ZnO(0001) (wurtzite, hydroxylated, 5.6 bridging OH/nm²), In atom (in C2H6InO; bonded to O and C, and to 2 O of the surface) of the adsorbed product of the step O-InEt2* + H2O → O-InEt(OH)* + C2H6 (earlier: InEt3 binds at O-H and loses Et as C2H6), adsorbate coverage of 0.92 per nm²
functional: HSE06 ΔSCF on r2SCAN+rVV10 geometries
remark: not checked against measurements; the slab has an unscreened polarization field; the product may have lower forms
core-level In 3d5/2 binding-energy shift (relative to In bonded to 3 C in gaseous InEt3): -2.34 eV